First-principles data

* e + SbBr2(NH2) → NH2 + SbBr2+ + 2e (dissociative ionization, gas phase): PBE0-D3(BJ)//ωB97X-D3(BJ) (remark: not checked against measurements) reaction threshold energy from thermochemistry at 0 K 10.80 eV
* dissociative attachment of a free electron to RuO3F2 (gas phase, products RuO3F⁻ and F): CCSD(T)//ωB97X-D3(BJ) (remark: not checked against measurements; some of this molecule's thresholds have a large triples correction) reaction threshold energy from thermochemistry at 0 K -1.59 eV
* gas-phase DEA reaction SiClBrI2 + e⁻ → SiClBrI + I⁻: CCSD(T)//ωB97X-D3(BJ) (remark: not checked against measurements) reaction threshold energy from thermochemistry at 0 K -0.04 eV
* dissociative attachment of a free electron to MoS2 (gas phase, products MoS⁻ and S): PBE0-D3(BJ)//ωB97X-D3(BJ) (remark: not checked against measurements) reaction threshold energy from thermochemistry at 0 K 2.98 eV
* gas-phase dissociative ionization e⁻ + BaMe2 → BaMe⁺ + CH3 + 2 e⁻: B2GP-PLYP-D3(BJ)//ωB97X-D3(BJ) (remark: not checked against measurements) reaction threshold energy from thermochemistry at 0 K 6.58 eV
* dissociative attachment of a free electron to MoO2ClI (gas phase, products MoO2I⁻ and Cl): CCSD(T)//ωB97X-D3(BJ) (remark: not checked against measurements; some of this molecule's thresholds have a large triples correction) reaction threshold energy from thermochemistry at 0 K 1.60 eV
* gas-phase dissociative electron attachment e⁻ + Hhfac → CF3C(O)CHC(CF2)OH⁻ + F, parent molecule: hexafluoroacetylacetone (enol): B2GP-PLYP-D3(BJ)//ωB97X-D3(BJ) (remark: not checked against measurements) reaction threshold energy from thermochemistry at 0 K 1.98 eV
* gas-phase DEA reaction CdBr2 + e⁻ → CdBr + Br⁻: r²SCAN-D4//ωB97X-D3(BJ) (remark: not checked against measurements) reaction threshold energy from thermochemistry at 0 K 0.08 eV